| compound | space group | case | theory | remark | result |
|---|---|---|---|---|---|
| 1T-HfS2 | P-3m1 | Ru on Hf's site | DD-RSH-CAM | - | r_min(Ru–S), charge state q = +1 2.37 Å; Ru displacement from the ideal lattice site, charge state +1 0.06 Å; r_min(Ru–S), charge state q = 0 2.38 Å; Ru displacement from the ideal lattice site, charge state 0 0.02 Å; r_min(Ru–S), charge state q = -1 2.44 Å; Ru displacement from the ideal lattice site, charge state -1 0.00 Å |
| adsorbate-free Mo(110) surface | - | ordered monolayer of the thiol C10H5F17S (R-SH → RS* + ½ H2, R = 1H,1H,2H,2H-perfluorodecyl), 2.38 molecules per nm², 1 per cell | rev-vdW-DF2 | this kind of calculation missed its lab check | height of the monolayer's topmost atom above that of the uncoated surface, excluding hydrogen atoms 11.1 Å |
| amorphous SiO2 with a methylated surface, used as a model of SiOCH, having 2.8 Si-CH3 and 1.4 OH per square nanometer | - | reaction O-H* + SiMe3(OMe) → O-SiMe3* + MeOH (SiMe3(OMe) = methoxytrimethylsilane), 1.45 nm² cell | rev-vdW-DF2//r2SCAN+rVV10 | not checked against measurements; one patch of a glass that a learned potential made; the slab may have a lower form | final-state energy with products adsorbed, relative to reactants at infinite separation -0.81 eV; reaction energy from the separated reactants to the separated products -0.41 eV; energy required to desorb the gaseous product 0.40 eV |
| beta-Si3N4 | P63/m | Ge on Si's site next to interstitial O, charge 0, atom: O with 1 N at 1.51 Å and 1 Si at 1.82 Å, part of the defect | r2SCAN ΔSCF | such values missed their lab check | O 1s XPS chemical shift vs. O on the N site (q = +1) -2.59 eV; O 1s initial-state CLS vs. O_N (q = +1) -2.33 eV; final-state component of the O 1s CLS (vs. O_N with q = +1) -0.26 eV |
| β-Sn (221)[1-10] symmetric tilt grain boundary | - | - | RPBE | the same calculation in r2SCAN missed its lab check; the boundary is a wide layer | grain-boundary energy, γGB 0.198 J/m² |
| Si(100)-2×1 with the dangling bond of every dimer atom saturated by one H | - | etch step (*Si)2(*SiH)Si(OCH3) + H2O(g) → (*Si)2Si(OCH3)(OH) + *SiH2 (H2O breaking the Si-Si dimer bond), 1.18 nm² cell | transition-state theory on rev-vdW-DF2//r2SCAN+rVV10 | r2SCAN+rVV10 missed its lab check on barriers | log10 reaction rate (s⁻¹ per free site, from gas, 1 Torr, 25 °C) -14.5; log10 reaction rate (s⁻¹ per free site, from gas, 1 Torr, 250 °C) -7.2; log10 reaction rate (s⁻¹ per free site, from gas, 1 Torr, 600 °C) -3.2; log10 k (k in s⁻¹, reaction from the adsorbed state, 25 °C) -9.3; log10 k (k in s⁻¹, reaction from the adsorbed state, 250 °C) -0.2; log10 k (k in s⁻¹, reaction from the adsorbed state, 600 °C) 4.7 |
| gas-phase dissociative ionization e⁻ + GaMe2(OEt) → GaMe(OEt)⁺ + CH3 + 2 e⁻ | - | - | ωB97M-V//ωB97X-D3(BJ) | not checked against measurements | thermochemical threshold at 0 K 9.60 eV |
| gaseous Si(NMe2)2(OiPr) | - | name: bis(dimethylamido)(isopropoxo)silicon | binary-encounter-Bethe (BEB) theory on Hartree-Fock orbitals with an ωB97M-V threshold | not checked against measurements | Maxwellian electron-impact ionization rate coefficient at Te = 2 eV 9.9e-16 m³/s; Maxwellian electron-impact ionization rate coefficient at Te = 3 eV 5.9e-15 m³/s; Maxwellian electron-impact ionization rate coefficient at Te = 5 eV 3.5e-14 m³/s; Maxwellian electron-impact ionization rate coefficient at Te = 10 eV 1.8e-13 m³/s |
| bismuth-doped ZrO2 in the polar Pca2_1 phase, Bi on 12.5% of cation sites with compensating V_O on 3.12% of O sites | - | stress-free, one quasi-random Zr28Bi4O62 cell | HSE06 | not checked against measurements | unit-cell edge length a 5.359 Å; unit-cell dimension along the b axis 5.111 Å; c-axis lattice parameter 5.140 Å |
| rutile SnO2(110) fluorinated to a coverage of 9.3 F atoms/nm² | - | reaction Sn* + 4 F* + Si(CH3)3(OCH3)(g) → Sn vacancy + SnF3(OCH3)(g) + SiF(CH3)3(g) at a top Sn atom (originally bonded to 5 O and 1 F), 1.29 nm² cell | ωB97M-V//r2SCAN+rVV10 | r2SCAN+rVV10 missed its lab check on which materials etch; sensitive to the slab's thickness | overall energy of reaction per atom etched 5.68 eV |
| gas-phase dissociative ionization e⁻ + GeMe2Br → GeMeBr + CH3⁺ + 2 e⁻ | - | - | B2GP-PLYP-D3(BJ)//ωB97X-D3(BJ) | not checked against measurements | thermochemical threshold at 0 K 11.48 eV |
| CoSi2(111) (bare, Si-Co-Si termination) | - | surface Co atom (bonded to H and 7 Si, and to C of the adsorbate; 0.4 Å below the adsorbate-free surface's top heavy atom) beside intact adsorbed MgCp2, coverage 0.91 per nm² | r2SCAN+rVV10 | partly dissociated, with a bond stretched by over 18% | internuclear distance of the cobalt-hydrogen bond 1.72 Å; minimum Co–Si bond length 2.26 Å; longest Co–Si bond length 2.47 Å; length of the Co-C bond to the adsorbed species 2.20 Å |
| amorphous In-Ga oxide (In:Ga = 1:2) | - | Ga atom (bonded to 5 O at 1.89 to 2.06 Å), defect-free, quenched sample 1 | r²SCAN | such values missed their lab check; a learned potential made the glass | C_Q(⁷¹Ga) -20.5 MHz; asymmetry parameter of the nuclear quadrupole interaction 0.14 |
| the gas-phase dissociative electron attachment e⁻ + TaO2Br → TaO2 + Br⁻ | - | - | ωB97M-V//ωB97X-D3(BJ) | not checked against measurements | thermochemical threshold at 0 K 0.70 eV |
| gaseous TiMe4⁻ | - | doublet, anion of: tetramethyltitanium | ωB97X-D3(BJ) | - | Ti–C distance (center to ligand) 2.178 Å; smallest C–Ti–C bond angle 105 °; ∠(C–Ti–C)_max 112 ° |
| reaction Ru(C6H6)(chd)(g) + 3 CH3OH(g) → Ru(s) + 2 cyclo[CH2CH2CH2CH2CHCH](g) + 3 HCHO(g) | - | chd: 1,3-cyclohexadiene | RPBE//rev-vdW-DF2 | this method missed its lab check, putting depositions too far uphill | reaction energy without zero-point or thermal corrections -0.04 eV; Gibbs free energy of reaction at 200 °C and 1 bar partial pressure of each gas -0.88 eV; Gibbs free energy of reaction at 300 °C and 1 bar partial pressure of each gas -1.01 eV; Gibbs free energy of reaction at 400 °C and 1 bar partial pressure of each gas -1.14 eV |